Computed values

| Crystal | Case | Functional | Remark | Result |
|---|---|---|---|---|
| gas-phase dissociation Mg(OEt) → Mg + OEt | - | CCSD(T)//ωB97X-D3(BJ) | not checked against measurements; a structure keeps a stray imaginary mode | energy required to break the bond at T = 0 K 2.56 eV |
| InGaZnO4 (amorphous, quench rate = 3 K/ps) | H atom (neighbours Zn at 1.74 Å (which has 3 O), In at 2.07 Å (4 O), In at 2.09 Å (5 O); nearest O at 2.66 and 2.77 Å) at an O vacancy holding one H (charge +1; as H on metal; the missing O was bonded to 2 In and 1 Zn; nearest metals Zn at 1.8 Å, In at 2.1 Å, In at 2.1 Å, Ga at 3.3 Å and Zn at 3.5 Å) | LAK on r2SCAN geometries | such values missed their lab check, which had only other elements; a learned potential made the glass; the sign means little, as η is near 1 | ²H quadrupole coupling constant C_Q -0.039 MHz; electric-field-gradient (EFG) asymmetry η 0.91 |
| cubic diamond (C) | Ca_C, charge -2, defect conc. 1E20 cm-3, w/o free-carrier scattering | r2SCAN + T-matrix and Boltzmann transport | this method missed its lab check on dopants that give free carriers | lattice thermal conductivity κL at 300 K in the mass-only approximation for defect scattering 808 W/(m·K); LTC at 300 K with the defect modelled solely by changes in interatomic force constants 503 W/(m·K) |
| hydroxylated monoclinic HfO2(-111) surface (2.3 terminal OH/nm², 2.3 bridging OH/nm²) | C atom (bonded to 3 H and C; one of 3 alike) of intact adsorbed tBuCOOH, adsorbed at an areal density of 0.76/nm² | HSE06 ΔSCF on r2SCAN+rVV10 geometries | not checked against measurements; at best metastable, as a reacted form is lower | core-level C 1s binding-energy shift (relative to C bonded to 3 H and C in gaseous tBuCOOH) -0.73 eV |
| sublimation Ti2(OiPr)4Cl4(s) → Ti2(OiPr)4Cl4(g) | molecular solid, P21/c, 2 f.u. per primitive cell | rev-vdW-DF2 | this method missed its lab check on differences between like compounds | Δ_subE_ZPE -3.1 kJ/mol |
| dried a-SiO2 with strained, exposed Si sites and 1.4 free OH/nm² | reaction B2H6 → B2H5* + H* (in which further bonds part too, opening one of the surface's Si-O bonds), surface cell area 1.45 nm², p = 10 Pa | transition-state theory on rev-vdW-DF2//r2SCAN+rVV10 | this method missed its lab check on sticking probabilities; one patch of a glass that a learned potential made; other bonds change too; the product can fall back, so it assumes a further step that takes 1 s; the slab has a lower form | log10 of the net rate per site in s⁻¹ at 150 °C, for this reaction in the absence of competing ones -1.8; log10 of the net rate per site in s⁻¹ at 250 °C, for this reaction in the absence of competing ones -1.2; log10 of the net rate per site in s⁻¹ at 350 °C, for this reaction in the absence of competing ones -1.3; log10 of the net rate per site in s⁻¹ at 450 °C, for this reaction in the absence of competing ones -2.6 |
| α-Al2O3 | Mg_Al–H_i center, charge +1, spin 1/2, about C1 symmetry, nucleus: Mg with 6 O at 1.89 to 2.22 Å, part of the defect, 3.34 Å from the atom with the most spin | DD-PBE0 on HSE06 geometries | this charge is never the stable one | ²⁵Mg nuclear quadrupole coupling constant 14.2 MHz; integrated spin magnetization in the atom's Voronoi volume -0.001 electrons |
| CoCp(CO)2 adsorbed on Si(100)-(2×1), with one Cl on each dimer atom | molecular adsorption, coverage 0.85 nm⁻² | r2SCAN+rVV10 | - | min. nonbonded d(Co···Cl), Co in adsorbate, Cl in surface 3.71 Å; largest change in cobalt-carbon bond length on adsorption 0.013 Å |
| Σ37 (610)[001] symmetric tilt grain boundary in CsCl-type RhAl | - | r2SCAN | not checked against measurements | grain boundary formation energy 1.326 J/m^2; excess volume per unit area 0.38 Å |
| Dy-doped, O-deficient tetragonal Hf0.5Zr0.5O2 (P42/nmc) with Dy on 12.5% of cation sites and compensating vacancies on 3.12% of O sites | fully relaxed Hf14Zr14Dy4O62 supercell, one special quasi-random structure | r2SCAN | not checked against measurements; the tetragonal cell is distorted, and is tetragonal only on average; nearer to cubic than to tetragonal | minimum pseudocubic lattice parameter 5.128 Å; intermediate-length cell edge in the pseudocubic setting 5.139 Å; pseudocubic long-axis length 5.151 Å |
| vapor-phase MnCl(CO)5 splitting into neutral MnCl(CO)4 and CO fragments | - | ωB97M-V//ωB97X-D3(BJ) | not checked against measurements | energy required to break the bond at T = 0 K 1.07 eV |
| InAs (F-43m) with Si on 1.56% of the As sites (2.8×10²⁰ cm⁻³) | periodic array of neutral dopants, at the undoped r2SCAN+rVV10 lattice, no spin-orbit coupling | LAK on r2SCAN geometries | not checked against measurements | height of the valence-band maximum (VBM) above the Fermi energy 0.107 eV; depth of the Fermi level below the CBM 0.679 eV |
| unsupported 10-cation-layer ZrO2 (-101) slab cleaved from the monoclinic P21/c phase | unpassivated | PBEsol on r2SCAN+rVV10 geometries | not checked against measurements | surface energy γ (mean of both faces) 1.34 J/m^2; relative energy ΔE referenced to monoclinic P21/c bulk 295.9 meV per cation; abs. face-to-face vacuum-level offset 0.00 eV |
| adsorbate-free Ru(0001) | C atom (bonded to H and 2 C, and to Ru of the surface; one of 2 alike) of intact adsorbed Mo(C6H6)2, adsorbed at an areal density of 0.99/nm² | r2SCAN ΔSCF on r2SCAN+rVV10 geometries | not checked against measurements; partly dissociated, with a bond stretched by over 18%; at best metastable, as a reacted form is lower | core-level C 1s binding-energy shift (relative to C bonded to H, 2 C and Mo in gaseous Mo(C6H6)2, after adding the adsorbate-free surface's work function) -0.48 eV; initial-state part of the C 1s shift (relative to C bonded to H, 2 C and Mo in gaseous Mo(C6H6)2, after adding the adsorbate-free surface's work function) 2.01 eV; final-state (screening) part of the C 1s shift (relative to C bonded to H, 2 C and Mo in gaseous Mo(C6H6)2, after adding the adsorbate-free surface's work function) -2.49 eV |
| Mg1 O1 | P_O, M_tot = 1 μ_B at q = 0, M_tot = 0 μ_B at q = -1 | HISS | such values missed their lab check | full width at half maximum of the emission band at 0 K for electron capture at charge 0 0.67 eV |
| bare TiN(100) vs. a-SiO2, σ(OH) = 4.1 nm⁻² | initial uptake of bis(tert-butylimido)bis(dimethylamido)molybdenum after the inhibitor acetic acid (100 Pa; a full layer wherever it stays), precursor gas at 10 Pa | transition-state theory on rev-vdW-DF2//r2SCAN+rVV10 (no better than guessing on published processes) | this method missed its lab check on sticking probabilities; first steps on ideal surfaces, not a film's selectivity; one patch of a glass that a learned potential made; the limits are for a further step that takes 1 s or no time; the slab has a lower form; this approach missed its lab check on selectivity; uptake on SiO2 is rough; uptake on TiN(100) is rough | lower bound on log₁₀(r_TiN(100)/r_SiO2) at 150 °C -44.8; upper limit of the base-10 logarithm of the uptake rate on TiN(100) relative to SiO2 at 150 °C -39.7 |